Calculated properties

| formula | space group | case | theory | calculated energy band gap [eV] |
|---|---|---|---|---|
| ScCdGa | P-6m2 | - | r2SCAN meta-GGA | 0.0 |
| Mn5CuGe2 | Amm2 | -1% uniaxial strain along [010] | DFT (PBEsol) | 0.0 |
| argyrodite Li₆PO₅Br | - | biaxially strained by +1.5% in the (001) plane | DD-PBE0 | 8.6 |
| VTaGe | Imma | [100] axis strained by -2.4%, remaining dimensions unchanged | HSE06 hybrid DFT | 0.0 |
| PtRh₃ | I4/mmm | - | DFT (PBEsol) | 0.0 |
| Hf4SnC2As | P-6m2 | - | SCAN | 0.0 |
| Ni₄AuHf | F4̄3m | - | HSE06 hybrid DFT | 0.0 |
| CsBaTeF | P4/nmm | - | HSE06 hybrid DFT | 2.1 |
| TlNa₂AsO₄ | I4̄2m | - | DSH | 5.7 |
| Bi₂Sn₃Se₃Te₃ | C2/m | - | EV93 | 0.0 |
| LaPdZn | Pnma | +1% uniaxial strain along [001] | DFT (PBEsol) | 0.0 |
| Gd₂CN₂O₂ | P3̄m1 | biaxially strained by -0.75% in the (0001) plane | PBEsol+U | 3.7 |
| CuZn₃O | Pm3̄m | - | HSE06 hybrid DFT | 0.0 |
| Ga3AlSe2S2 | P3m1 | +1.2% uniaxial strain along [1-100] | HSEsol | 2.0 |
| BiAu₂Sr₂ | Cmmm | - | r2SCAN meta-GGA | 0.0 |
| Sc3RuCoAl3Ga | Pm | Pm order with 33% unlike pairs | DFT (PBEsol) | 0.0 |